Calculated properties

According to r2SCAN, the (001) MnP-type molybdenum monoarsenide surface (No. 62) (As-terminated, with Mo beneath) has a work function of 4.69 eV.